interstitial O in a heterostructure of monoclinic HfO2(001) between TiN(111) electrodes (0.9 angstrom from the electrode's outer atomic plane at interface no. 1, 6.3×10¹³ per square centimetre) was studied in DFT (r2SCAN) (remark: one site in one model; only its sign was checked against measurements), where its change in n-type Schottky barrier height, ΔSBH_n (positive with rising EWF) equals 0.04 eV.